Crystal  Space group  Theory  Remark  E_mix (ref. LiNbO3 and LiTaO3, both R3c) [meV per atom]
rhombohedral Li2TaNbO6  R3, No. 146  DFT (LDA)  doubtful: it includes the strain energy of another functional's geometry  2.043